With G0W0@ωB97X-D3(BJ)//ωB97X-D3(BJ), we obtain for gaseous GeH3(NEt2) (name: (diethylamino)germane) an ionisation energy of occupied level 1, counted from the highest, degenerate levels grouped of 8.4 eV, an ionisation energy of occupied level 2, counted from the highest, degenerate levels grouped of 11.5 eV, an ionisation energy of occupied level 3, counted from the highest, degenerate levels grouped of 12.1 eV, an ionisation energy of occupied level 4, counted from the highest, degenerate levels grouped of 12.1 eV, an ionisation energy of occupied level 5, counted from the highest, degenerate levels grouped of 12.3 eV and an ionisation energy of occupied level 6, counted from the highest, degenerate levels grouped of 12.7 eV.
Calculations on gaseous [ZnF2]2 (name: zinc difluoride dimer) with G0W0@ωB97X-D3(BJ)//ωB97X-D3(BJ) yield an ionisation energy of occupied level 1, counted from the highest, degenerate levels grouped of 13.7 eV.
Calculations on gaseous Fe(CO) (name: carbonyliron) with G0W0@ωB97X-D3(BJ)//ωB97X-D3(BJ) (remark: not checked against measurements; a ground state's spin is unsure) yield an ionisation energy of occupied level 1, counted from the highest, degenerate levels grouped of 6.6 eV, an ionisation energy of occupied level 2, counted from the highest, degenerate levels grouped of 7.7 eV, an ionisation energy of occupied level 3, counted from the highest, degenerate levels grouped of 10.2 eV, an ionisation energy of occupied level 4, counted from the highest, degenerate levels grouped of 10.2 eV, an ionisation energy of occupied level 5, counted from the highest, degenerate levels grouped of 11.6 eV and an ionisation energy of occupied level 6, counted from the highest, degenerate levels grouped of 15.6 eV.
With G0W0@ωB97X-D3(BJ)//ωB97X-D3(BJ), we obtain for gaseous OsS (name: osmium monosulfide) (remark: not checked against measurements) an ionisation energy of occupied level 1, counted from the highest, degenerate levels grouped of 8.0 eV, an ionisation energy of occupied level 2, counted from the highest, degenerate levels grouped of 8.7 eV, an ionisation energy of occupied level 3, counted from the highest, degenerate levels grouped of 9.9 eV, an ionisation energy of occupied level 4, counted from the highest, degenerate levels grouped of 10.2 eV, an ionisation energy of occupied level 5, counted from the highest, degenerate levels grouped of 11.2 eV and an ionisation energy of occupied level 6, counted from the highest, degenerate levels grouped of 11.7 eV.
Calculations on gaseous AlCl2(OEt) (name: dichloro(ethoxo)aluminium) with G0W0@ωB97X-D3(BJ)//ωB97X-D3(BJ) yield an ionisation energy of occupied level 1, counted from the highest, degenerate levels grouped of 11.3 eV.
With G0W0@ωB97X-D3(BJ)//ωB97X-D3(BJ), we obtain for gaseous GeF3Cl (name: chlorotrifluorogermane) an ionisation energy of occupied level 1, counted from the highest, degenerate levels grouped of 13.6 eV, an ionisation energy of occupied level 2, counted from the highest, degenerate levels grouped of 15.2 eV, an ionisation energy of occupied level 3, counted from the highest, degenerate levels grouped of 15.9 eV, an ionisation energy of occupied level 4, counted from the highest, degenerate levels grouped of 16.4 eV, an ionisation energy of occupied level 5, counted from the highest, degenerate levels grouped of 17.4 eV and an ionisation energy of occupied level 6, counted from the highest, degenerate levels grouped of 17.9 eV.
With G0W0@ωB97X-D3(BJ)//ωB97X-D3(BJ), we obtain for gaseous SiH2(NHMe2) (name: (dimethylamine)dihydridosilicon) an ionisation energy of occupied level 1, counted from the highest, degenerate levels grouped of 7.4 eV, an ionisation energy of occupied level 2, counted from the highest, degenerate levels grouped of 10.7 eV, an ionisation energy of occupied level 3, counted from the highest, degenerate levels grouped of 11.8 eV, an ionisation energy of occupied level 4, counted from the highest, degenerate levels grouped of 14.4 eV, an ionisation energy of occupied level 5, counted from the highest, degenerate levels grouped of 15.1 eV and an ionisation energy of occupied level 6, counted from the highest, degenerate levels grouped of 15.2 eV.
With G0W0@ωB97X-D3(BJ)//ωB97X-D3(BJ), we obtain for gaseous ZrCl(NH2)3 (name: triamidochlorozirconium) (remark: not checked against measurements) an ionisation energy of occupied level 1, counted from the highest, degenerate levels grouped of 9.7 eV, an ionisation energy of occupied level 2, counted from the highest, degenerate levels grouped of 9.9 eV, an ionisation energy of occupied level 3, counted from the highest, degenerate levels grouped of 11.3 eV, an ionisation energy of occupied level 4, counted from the highest, degenerate levels grouped of 12.0 eV, an ionisation energy of occupied level 5, counted from the highest, degenerate levels grouped of 13.0 eV and an ionisation energy of occupied level 6, counted from the highest, degenerate levels grouped of 16.2 eV.
With G0W0@ωB97X-D3(BJ)//ωB97X-D3(BJ), we obtain for gaseous Ta(O)H (name: hydridooxotantalum) (remark: not checked against measurements; a ground state's spin is unsure) an ionisation energy of occupied level 1, counted from the highest, degenerate levels grouped of 7.8 eV, an ionisation energy of occupied level 2, counted from the highest, degenerate levels grouped of 8.1 eV, an ionisation energy of occupied level 3, counted from the highest, degenerate levels grouped of 11.1 eV, an ionisation energy of occupied level 4, counted from the highest, degenerate levels grouped of 11.5 eV, an ionisation energy of occupied level 5, counted from the highest, degenerate levels grouped of 12.2 eV and an ionisation energy of occupied level 6, counted from the highest, degenerate levels grouped of 12.4 eV.
With G0W0@ωB97X-D3(BJ)//ωB97X-D3(BJ), we obtain for gaseous TaCl3Br (name: bromotrichlorotantalum) (remark: not checked against measurements) an ionisation energy of occupied level 1, counted from the highest, degenerate levels grouped of 7.5 eV, an ionisation energy of occupied level 2, counted from the highest, degenerate levels grouped of 11.4 eV, an ionisation energy of occupied level 3, counted from the highest, degenerate levels grouped of 11.6 eV, an ionisation energy of occupied level 4, counted from the highest, degenerate levels grouped of 12.1 eV, an ionisation energy of occupied level 5, counted from the highest, degenerate levels grouped of 12.5 eV and an ionisation energy of occupied level 6, counted from the highest, degenerate levels grouped of 12.8 eV.
With G0W0@ωB97X-D3(BJ)//ωB97X-D3(BJ), we obtain for gaseous GaMe(OH)2 (name: dihydroxo(methyl)gallium) an ionisation energy of occupied level 1, counted from the highest, degenerate levels grouped of 11.2 eV.
Calculations on gaseous InCl2(NH3) (name: amminedichloroindium) with G0W0@ωB97X-D3(BJ)//ωB97X-D3(BJ) (remark: not checked against measurements) yield an ionisation energy of occupied level 1, counted from the highest, degenerate levels grouped of 8.3 eV, an ionisation energy of occupied level 2, counted from the highest, degenerate levels grouped of 10.8 eV, an ionisation energy of occupied level 3, counted from the highest, degenerate levels grouped of 11.0 eV, an ionisation energy of occupied level 4, counted from the highest, degenerate levels grouped of 11.2 eV, an ionisation energy of occupied level 5, counted from the highest, degenerate levels grouped of 11.5 eV and an ionisation energy of occupied level 6, counted from the highest, degenerate levels grouped of 11.9 eV.